Calculated properties

* reaction cyclo[C(CH2CH3)(Si)CHCHCHCH]* → (EtCp)* + Si* on Si-terminated IrSi(011) (axes b < a < c): rev-vdW-DF2 (remark: this method missed its lab check) activation barrier from the adsorbed reactant 0.47 eV
* elementary step CHCC* + * → CCC* + H* on Al<sub>3</sub>Ta(110) with Al termination: optB88-vdW//rev-vdW-DF2 (remark: not checked against measurements) reaction energy (each species adsorbed separately) 0.36 eV
* elementary step CH<sub>3</sub>CHCH* + * → CH<sub>3</sub>CHC* + H* on Al<sub>3</sub>Ti(110) with Al termination: RPBE//rev-vdW-DF2 activation barrier from the adsorbed reactant 0.46 eV
* Sn at the Σ5 (210)[001] symmetric tilt grain boundary in fcc Ir, substituting for Ir, 6.05 solute atoms per nm²: LAK + Landauer transport (remark: the same calculation in r2SCAN missed its lab check on pure metals' clean boundaries; may not be converged) specific resistance added to the clean boundary's 0.55 fΩ m², specific resistance 1.04 fΩ m², mean electron reflection probability 67.7 %, Landauer conductance per area 0.6537 ×10¹⁵ S/m²
* ZrO<sub>2</sub> with the monoclinic P21/c structure and dual cation substitution by Lu (3.12%) and Ta (3.12%), zero external stress, random alloy modelled by one Zr<sub>30</sub>LuTaO<sub>64</sub> SQS: r²SCAN (remark: not checked against measurements) mean optical permittivity 4.86
* electron-induced dipolar dissociation of gaseous SeO<sub>2</sub>Cl into O⁻ and SeOCl⁺: CCSD(T)//ωB97X-D3(BJ) (remark: not checked against measurements) thermochemical threshold energy at 0 K 10.45 eV
* orthorhombic La<sub>3</sub>Sn<sub>7</sub> (space group No. 65), at the r2SCAN equilibrium geometry, lattice constants ordered a < c < b: HSE06 + Boltzmann transport with a constant mean free path (remark: not checked against measurements) transverse orbital magnetoresistance Δρ/ρ (averaged over three axes, with field times mean free path at 100 T nm) 7.5 %, transverse orbital magnetoresistance Δρ/ρ (averaged over three axes, with field times mean free path at 1000 T nm) 130 %, longitudinal orbital magnetoresistance Δρ/ρ (averaged over three axes, with field times mean free path at 100 T nm) 3.7 %, longitudinal orbital magnetoresistance Δρ/ρ (averaged over three axes, with field times mean free path at 1000 T nm) 42 %
* SiCl<sub>3</sub> + SiH<sub>3</sub> dissociation channel of the isolated Si(SiH<sub>3</sub>)Cl<sub>3</sub> molecule: B2GP-PLYP-D3(BJ)//ωB97X-D3(BJ) (remark: not checked against measurements) bond dissociation energy at 0 K 3.28 eV
* monoclinic HfO2 (space group P21/c), P on O's site, charge 0, spin 1/2, on the O site with 3 Hf at a mean 2.08 Å, about C1 symmetry, nucleus: O with 3 Hf at 2.06 to 2.17 Å, 2.59 Å from the atom with the most spin: HSE06 (remark: this charge is never the stable one) principal ¹⁷O hyperfine value (smallest in size) -7.75 MHz, principal ¹⁷O hyperfine value (middle in size) -7.89 MHz, principal ¹⁷O hyperfine value (largest in size) -25.2 MHz, core-polarization part of the isotropic ¹⁷O hyperfine coupling 4.57 MHz
* cyclo[CH(SiI<sub>3</sub>)CHCHCHCH]* → cyclo[CH(SiI<sub>2</sub>)CHCHCHCH]* + I* on Ru/Si-terminated CsCl-type RuSi(110): rev-vdW-DF2 (remark: not checked against measurements) reaction energy (each species adsorbed separately) -2.04 eV
* gas-phase dissociative ionization e⁻ + Fe(CO)3(CNMe) → Fe(CO)3 + CNMe⁺ + 2 e⁻, CNMe: methyl isocyanide: PBE0-D3(BJ)//ωB97X-D3(BJ) (remark: not checked against measurements; a ground state's spin is unsure) thermochemical threshold energy at 0 K 12.83 eV
* gas-phase dissociative ionization e⁻ + MoCpCl(CO)3 → MoCl(CO)3 + Cp⁺ + 2 e⁻: PBE0-D3(BJ)//ωB97X-D3(BJ) (remark: not checked against measurements) thermochemical threshold energy at 0 K 11.54 eV